When the reaction CCHC(O)CCHC* → CCHC(C)O* + CHC* on Mo(110) is calculated with r2SCAN+rVV10//rev-vdW-DF2 (remark: not checked against measurements), the reaction energy (each species adsorbed separately) is -0.68 eV.
We ran r2SCAN+rVV10 on pseudomorphic titanium on rhodium (110) (2-ML overlayer) (remark: the slab's magnetism may be an artefact) and found that its work function is 3.77 eV, its shortest distance from the first layer to substrate Rh is 2.61 Å, its Bader charge per atom of the first layer is 0.81 e, its magnitude of the top layer's Hirshfeld spin moment per atom is 1.38 μB and its top layer's d-band centre relative to the Fermi level is 1.22 eV.
We ran r2SCAN+rVV10 on Pca2₁ HfO₂ (biaxial strain +2% in the (101) film plane, domain-wall-free switching along the path that swaps polar and spacer layers) (remark: another path to the same state is lower) and found that its volume per cation site (at the transition state) is 35.56 Å³ and its computed band gap (at the transition state) is 5.54 eV.
We ran HSE06 ΔSCF on r2SCAN geometries on a native Si interstitial (Siᵢ) in zinc blende Si₀.₅Ge₀.₅ (an ordered alloy, charge 0, atom: Ge with 4 Si at 2.39 to 2.58 Å and 1 Ge at 2.63 Å, bonded to the defect's own Ge) (remark: such values missed their lab check; one k-point can split like atoms by about 0.3 eV) and found that its core-level Ge 2p binding-energy shift (relative to the perfect crystal) is 0.26 eV.